r2SCAN run on Ca2PO4Br (space group Pbcm, no. 57) finished: hole self-trapping energy = 0.84 eV, depth of the self-trapped hole's level = 2.12 eV
r2SCAN run on HfLi2O3 (space group C2/m, no. 12) finished: hole self-trapping energy = 0.75 eV, depth of the self-trapped hole's level = 2.31 eV
r2SCAN run on GaAlSiO5 (space group P-1) finished: hole self-trapping energy = 0.87 eV, depth of the self-trapped hole's level = 2.30 eV
r2SCAN run on ordered Cs0.4Li0.6F (space group P321, no. 150) finished: hole self-trapping energy = 1.42 eV, depth of the self-trapped hole's level = 4.07 eV
r2SCAN run on matlockite-type LaOCl finished: hole self-trapping energy = 0.55 eV, depth of the self-trapped hole's level = 1.47 eV
r2SCAN run on Ba2P2O7 (space group C2/c) finished: hole self-trapping energy = 1.01 eV, depth of the self-trapped hole's level = 2.38 eV
r2SCAN+rVV10 run on ZrH2P2O6 (space group P-3m1, no. 164) finished: hole self-trapping energy = 0.50 eV, depth of the self-trapped hole's level = 1.72 eV
r2SCAN run on WCaO4 (space group I41/a, no. 88) finished: hole self-trapping energy = 0.46 eV, depth of the self-trapped hole's level = 1.56 eV
r2SCAN run on Cs4Sb2O5 (space group Cm, no. 8) finished: hole self-trapping energy = 0.46 eV, depth of the self-trapped hole's level = 1.24 eV
r2SCAN+rVV10 run on gunningite (ZnSO4·H2O) finished: hole self-trapping energy = 0.71 eV, depth of the self-trapped hole's level = 2.11 eV
r2SCAN run on YNaCs2Cl6 (space group Fm-3m, no. 225) finished: hole self-trapping energy = 1.04 eV, depth of the self-trapped hole's level = 3.02 eV
r2SCAN run on calcite-type GaBO3 finished: hole self-trapping energy = 0.70 eV, depth of the self-trapped hole's level = 1.94 eV
r2SCAN run on KTeF5 (space group Pnma, no. 62) finished: hole self-trapping energy = 1.47 eV, depth of the self-trapped hole's level = 3.49 eV
r2SCAN run on ScCsO2 (space group R-3m, no. 166) finished: hole self-trapping energy = 0.37 eV, depth of the self-trapped hole's level = 1.32 eV
r2SCAN run on HgAlP3O9 (space group P-6c2) finished: hole self-trapping energy = 0.51 eV, depth of the self-trapped hole's level = 1.16 eV
r2SCAN+rVV10 run on ScCs3ICl5 (space group C2/c, no. 15) finished: hole self-trapping energy = 0.79 eV, depth of the self-trapped hole's level = 2.15 eV